Calculated properties

amorphous Al90Si10 oxide; r²SCAN+rVV10 (remark: a learned potential made the glass; this method failed its lab check; its conductivities tend to be low); harmonic (Allen-Feldman) thermal conductivity at 100 K: 0.553 W/m-K; harmonic (Allen-Feldman) thermal conductivity at 150 K: 0.890 W/m-K; harmonic (Allen-Feldman) thermal conductivity at 200 K: 1.15 W/m-K; harmonic (Allen-Feldman) thermal conductivity at 250 K: 1.35 W/m-K; harmonic (Allen-Feldman) thermal conductivity at 400 K: 1.67 W/m-K; harmonic (Allen-Feldman) thermal conductivity at 500 K: 1.78 W/m-K
(SiO2)0.802(P2O5)0.138(Al2O3)0.06 glass; r²SCAN+rVV10 (remark: a learned potential made the glass; the cells have voids; this method failed its lab check; its conductivities tend to be low); harmonic (Allen-Feldman) thermal conductivity at 100 K: 0.432 W/m-K; harmonic (Allen-Feldman) thermal conductivity at 150 K: 0.598 W/m-K; harmonic (Allen-Feldman) thermal conductivity at 200 K: 0.714 W/m-K; harmonic (Allen-Feldman) thermal conductivity at 250 K: 0.798 W/m-K; harmonic (Allen-Feldman) thermal conductivity at 400 K: 0.950 W/m-K; harmonic (Allen-Feldman) thermal conductivity at 500 K: 1.01 W/m-K
Si0.5La0.31Zr0.19O0.94N0.6 glass; r²SCAN+rVV10 (remark: a learned potential made the glass; this method failed its lab check; its conductivities tend to be low); harmonic (Allen-Feldman) thermal conductivity at 600 K: 0.819 W/m-K
amorphous Ti35Si33Nb32 oxide; r²SCAN+rVV10 (remark: a learned potential made the glass; this method failed its lab check; its conductivities tend to be low); harmonic (Allen-Feldman) thermal conductivity at 100 K: 0.407 W/m-K; harmonic (Allen-Feldman) thermal conductivity at 150 K: 0.556 W/m-K; harmonic (Allen-Feldman) thermal conductivity at 200 K: 0.660 W/m-K; harmonic (Allen-Feldman) thermal conductivity at 250 K: 0.736 W/m-K; harmonic (Allen-Feldman) thermal conductivity at 400 K: 0.872 W/m-K; harmonic (Allen-Feldman) thermal conductivity at 500 K: 0.920 W/m-K
amorphous Zn60Al40 oxide; r²SCAN+rVV10 (remark: a learned potential made the glass; this method failed its lab check; its conductivities tend to be low); harmonic (Allen-Feldman) thermal conductivity at 600 K: 0.970 W/m-K
Si0.61La0.34Al0.05O1.34N0.31 glass; r²SCAN+rVV10 (remark: a learned potential made the glass; this method failed its lab check; its conductivities tend to be low); harmonic (Allen-Feldman) thermal conductivity at 100 K: 0.348 W/m-K; harmonic (Allen-Feldman) thermal conductivity at 150 K: 0.473 W/m-K; harmonic (Allen-Feldman) thermal conductivity at 200 K: 0.564 W/m-K; harmonic (Allen-Feldman) thermal conductivity at 250 K: 0.630 W/m-K; harmonic (Allen-Feldman) thermal conductivity at 400 K: 0.746 W/m-K; harmonic (Allen-Feldman) thermal conductivity at 500 K: 0.787 W/m-K
In15S85 glass (at.%); r²SCAN+rVV10 (remark: a learned potential made the glass; this method failed its lab check; its conductivities tend to be low); harmonic (Allen-Feldman) thermal conductivity at 600 K: 0.181 W/m-K
amorphous Ge29Se71; r²SCAN+rVV10 (remark: a learned potential made the glass; this method failed its lab check; its conductivities tend to be low); harmonic (Allen-Feldman) thermal conductivity at 600 K: 0.145 W/m-K
(Ta2O5)0.504(TiO2)0.195(GeO2)0.18(HfO2)0.12 glass; r²SCAN+rVV10 (remark: a learned potential made the glass; this method failed its lab check; its conductivities tend to be low); harmonic (Allen-Feldman) thermal conductivity at 100 K: 0.359 W/m-K; harmonic (Allen-Feldman) thermal conductivity at 150 K: 0.487 W/m-K; harmonic (Allen-Feldman) thermal conductivity at 200 K: 0.581 W/m-K; harmonic (Allen-Feldman) thermal conductivity at 250 K: 0.651 W/m-K; harmonic (Allen-Feldman) thermal conductivity at 400 K: 0.772 W/m-K; harmonic (Allen-Feldman) thermal conductivity at 500 K: 0.813 W/m-K
Si18Sb21S61 glass (at.%); r²SCAN+rVV10 (remark: a learned potential made the glass; this method failed its lab check; its conductivities tend to be low); harmonic (Allen-Feldman) thermal conductivity at 600 K: 0.171 W/m-K
In2O3–SnO2 glass (66.7 mol% In2O3, 33.3 mol% SnO2); r²SCAN+rVV10 (remark: a learned potential made the glass; this method failed its lab check; its conductivities tend to be low); harmonic (Allen-Feldman) thermal conductivity at 600 K: 0.880 W/m-K
amorphous Ge23As18Sb18Se41; r²SCAN+rVV10 (remark: a learned potential made the glass; this method failed its lab check; its conductivities tend to be low); harmonic (Allen-Feldman) thermal conductivity at 600 K: 0.157 W/m-K